Calculated properties

## SnHgTl2Te4 [I-42m, tetragonal]
r2SCAN+rVV10 results
electrons per atom (filled shells, Tl 6s): 1.9
band centre from the valence band top (filled shells, Tl 6s): -5.00 eV
electrons per atom (filled shells, Tl 6p): 1.1
electrons per atom (filled shells, Hg 5d): 10
band centre from the valence band top (filled shells, Hg 5d): -6.96 eV
electrons per atom (filled shells, Sn 5s): 1.4